Calculated properties

formula; space group; system; theory; remark; result
layered LiNbO2; -; Na incorporated on the Nb sublattice (NaNb), 1 out of 8; r2SCAN meta-GGA; doubtful: the moment doesn't fit the electron count, so bands are partly filled on this k-mesh; "total magnetization of the cell 2.125 μ_B; maximum site-projected spin moment 0.330 μ_B"
Ca2HfThBr12; Pmm2; neutral Br vacancy (site 8 of 8), 32-atom cell; r2SCAN+rVV10; -; "total magnetization of the cell 0.999 μ_B; maximum site-projected spin moment 0.227 μ_B"
In2GaTeSe2; -; neutral Ga vacancy (VGa) (next to 1 In, 2 Se and 1 Te) in a sheet, 36 atoms per supercell; HSE06 hybrid DFT; doubtful; total magnetization of the cell 1 μ_B
CoPO4; Pnma; As substituting for P, 25% As; AM05+U; not the ground state; "total magnetization of the cell 16 μ_B; maximum site-projected spin moment 3.219 μ_B"
rhombohedral Tl2InTiCl6; No. 148; Mn incorporated on the Ti sublattice (MnTi), 1 out of 4; r2SCAN+rVV10; -; "total magnetization of the cell 7 μ_B; maximum site-projected spin moment 4.519 μ_B"
2H-ScCuO2; -; Ir incorporated on the Cu sublattice (IrCu), 1 out of 8; vdW-DF-cx; -; "total magnetization of the cell 1.999 μ_B; maximum site-projected spin moment 1.407 μ_B"
monoclinic ScInCrF6; No. 5; neutral F vacancy (VF) (site 3 of 3), 27 atoms per supercell; DFT-LDA; -; "total magnetization of the cell 13 μ_B; maximum site-projected spin moment 4.559 μ_B"
orthorhombic KCdCl3; No. 74; O incorporated on the Cl sublattice (OCl) (4-fold site), 1 out of 18; DFT (PBEsol); -; "total magnetization of the cell 1 μ_B; maximum site-projected spin moment 0.795 μ_B"
rhombohedral Cd7Se6Te; No. 160; Cu incorporated on the Cd sublattice (CuCd) (site 5 of 7), 1 out of 21; BEEF-vdW; doubtful; "total magnetization of the cell 0.400 μ_B; maximum site-projected spin moment 0.080 μ_B"
triclinic Zn2BiVO6; No. 2; P incorporated on the O sublattice (P_O) (site 1 of 6), 1 out of 24; DFT-LDA; -; "total magnetization of the cell 1 μ_B; maximum site-projected spin moment 0.712 μ_B"
tetragonal YGaAl6N8; No. 111; neutral N vacancy (VN) (next to 3 Al and 1 Y), 32 atoms per supercell; DFT-LDA; doubtful: the moment doesn't fit the electron count, so bands are partly filled on this k-mesh; "total magnetization of the cell 0.810 μ_B; maximum site-projected spin moment 0.157 μ_B"
rhombohedral Ba3W2O9; No. 167; Gd incorporated on the W sublattice (GdW), 1 out of 4; PBEsol+SOC; -; "total magnetization of the cell 3.958 μ_B; maximum site-projected spin moment 6.687 μ_B; maximum on-site orbital magnetic moment (absolute value) 0.006 μ_B"